amorphous SiO2 with 4.1 OH per nm², tricarbonyl(cycloheptatriene)molybdenum adsorbed on a full inhibitor layer of bis(dimethylamino)dimethylsilane (bound by SiMe2(NMe2)2 + H* → SiC4H12N* + C2H7N; 2.1 per nm²), 1.45 nm² cell by HSE06-D3(BJ)//r²SCAN+rVV10 (remark: not checked against measurements; one patch of a glass that a learned potential made; the slab has a lower form) => E_ads of the molecule (negative = bound) -0.88 eV
bare Ru(0001), (cyclopentadienyl)tris(dimethylamido)hafnium adsorbed on a full inhibitor layer of 1-hexyne (bound by BuCCH → C6H9* + ½ H2; 6.3 per nm²), less one molecule per cell,, 1.57 nm² cell by rev-vdW-DF2//r²SCAN+rVV10 (remark: not checked against measurements) => E_ads of the molecule (negative = bound) -0.52 eV
amorphous Si3N4 with 4.3 NH2 and 4.3 NH per nm², carrying the product of N-H* + Ru(C6H6)(chd) → N-Ru(C6H6)(chd·H)*, H2 adsorbed, 1.16 nm² periodic slab model by r²SCAN+rVV10 (remark: not checked against measurements; one patch of a glass that a learned potential made; the precursor's own reaction is doubtful; the slab has a lower form) => E_ads of the molecule (negative = bound) -0.12 eV
clean tungsten (110) surface, bis(tert-butylimido)bis(dimethylamido)molybdenum adsorbed on a full inhibitor layer of butanal (bound by butanal → C4H7O* + ½ H2; 4.0 per nm²), less one molecule per cell,, 1.48 nm² periodic slab model by rev-vdW-DF2//r²SCAN+rVV10 (remark: not checked against measurements) => E_ads of the molecule (negative = bound) -0.88 eV